Simulation summary

[HISS+SOC] Sb2S3 in P21/c: theoretical energy gap = 2.52 eV; vs experiment: Sb2S3 (orthorhombic, Pnma): band gap = 1.72 eV (298 K, direct)